According to DD-r2SCAN, substitutional lithium on the aluminum site (Li_Al) in aluminum nitride (total spin moment of 1 μB in the -1 charge state and 0 μB in the -2 charge state) has an ε(-1/-2) − E_v of 2.34 eV and an E_c − ε(-1/-2) of 4.31 eV.